| Formula | Symmetry | Case | Method | Remark | Result |
|---|---|---|---|---|---|
| HfO2 | Pca21 | Sr on Hf's site next to interstitial H, charge 0, spin 1/2, about C1 symmetry, nucleus: Hf with 7 O at 2.01 to 2.27 Å, 3.99 Å from the atom with the most spin | DD-PBE0 on HSE06 geometries | this charge is never the stable one; the electron may be partly the host's own; the isotropic part lacks core polarization | isotropic hyperfine coupling constant of ¹⁷⁷Hf 19.8 MHz; ¹⁷⁷Hf dipolar HFC A_dip (A∥ = A_iso + 2A_dip) 4.90 MHz |
| Si(NH2)2(OH)-N(SiH3)2 + N(CH3)4⁺/OH⁻ reaction in water (Si–N cleavage, silicon nitride cluster model) | - | with 3 extra water molecules treated explicitly, 1 mol L⁻¹ preassembled etchant, via an associative pathway | LC-ωPBE-D3(BJ)/SMD//B3LYP-D4 | this method missed its lab check; ωB97M-V's Si-N barriers are far below those from measured etch rates | Gibbs energy of activation at 25 °C taken as the largest increase from the reactants or any preceding minimum 67.4 kJ mol⁻¹; log10 k (Eyring, per bond, k in s⁻¹, 25 °C, 1 M preassociated etchant) 1.0 |
| vacancy on the Si site near the interface of the HfO2/SiO2 layers on Si(110) | - | 4-fold Si-coordinated site in Si, 4.4 Å away from interface 1, where the upper Si(110) face meets SiO2 | DFT-HSE06 | one site in one model; a nearby site is lower; a lower state of another sort isn't counted; this method missed its lab check | ε(+1/0) − E_VBM, Si 0.02 eV; (+1/0) charge transition level below the CBM of Si 1.10 eV; (+1/0) charge transition level above the VBM of amorphous SiO2 3.57 eV; energy from the +1/0 transition level up to the amorphous SiO2 CBM 3.90 eV; (+1/0) charge transition level above the VBM of amorphous HfO2 2.89 eV; energy from the +1/0 transition level up to the amorphous HfO2 CBM 2.66 eV |
| TiSi2 | Cmcm | vacancy-assisted Ag migration, substituting for Ti, with an Ti vacancy partner, cell setting a < c < b | DFT-r2SCAN | - | Bader charge of Ag in the lowest-energy configuration -0.29 e; magnetic moment of Ag in the lowest-energy state 0 Bohr magnetons; relaxation volume Ω_rel of the lowest-energy state 2.5 Å^3; minimum Ag-Si distance in the ground state 2.46 Å; minimum Ag-Ti distance in the ground state 3.00 Å |